First-principles data

With DFT (LDA), we obtain for PdPtAgGa (I4/mmm) (remark: doubtful: it includes the strain energy of another functional's geometry) a ΔE$_{mix}$ vs. P4/mmm Pt$_2$AgGa and P4/mmm Pd$_2$AgGa of -12.69 meV/atom.